Calculated properties

With PBEsol, we obtain for the band of the C-C stretch of CH bonded to two C and Ru (mixed with the bend of CH bonded to two C and Ru; the higher in wavenumber of 2 such; 2 modes per cell) at the reacting site before the step O-Ru(C5H5)* + H2O + H2O → O-Ru(OH)* + CpH + H2O (earlier: RuCp2 binds at O-H and loses Cp as CpH) on α-cristobalite SiO2(101) with 4.9 single silanols per nm² (1.6 nm² cell) a mean length of the bonds involved in the stretch of 1.440 Å.